{"formula": "Mo", "sg": "Im3̄m", "case": "freestanding 1.34 nm (110) film, number of atomic layers N = 6", "xc": "r2SCAN meta-GGA", "remark": "not checked against measurements", "excess energy over the bulk crystal (0 K) [eV/atom]": 0.444, "excess energy per nominal surface area (0 K) [J/m²]": 3.03}
{"formula": "amorphous In-Ga-Zn oxide (In:Ga:Zn = 2:2:1)", "case": "O atom (bonded to 1 In and 2 Ga; 3.79 Å from the defect) at interstitial H (charge +1; as a hydroxyl; nearest metals Ga at 2.4 Å, In at 2.5 Å, Ga at 2.7 Å, Ga at 2.8 Å and In at 3.2 Å)", "xc": "r2SCAN meta-GGA", "remark": "not checked against measurements; a learned potential made the glass; without the cell's charged background, about 0.2 eV higher per unit of positive charge; with the core hole its sign may differ", "initial-state O 1s binding-energy shift (relative to its element's mean in the defect-free film) [eV]": 0.26, "initial-state O 1s binding-energy shift (relative to the same atom without the defect) [eV]": 0.13}
{"formula": "gaseous (N,N'-diisopropylacetamidinato)copper dimer ([Cu(iPr-amd)]2)", "case": "C atom (bonded to 3 H and C; C-C 1.51 Å; one of 2 alike), isolated molecular species", "xc": "r2SCAN on r2SCAN+rVV10 geometries", "Bader charge of C (ground state) [e]": 0.07, "Bader charge of C (with the core hole, counting its charge) [e]": -1.09}
{"formula": "Ti5Si3", "sg": "P63/mcm", "case": "Si on Ti's site paired with one Ti vacancy", "xc": "r2SCAN + transition-state theory with r2SCAN vibrations", "remark": "this method missed its lab check on diffusion in compounds; a lower path may exist; uses lower magnetic states in which it wasn't relaxed", "log10 of the defect's own diffusion coefficient in cm²/s at 300 °C (in the basal plane)": -26.3}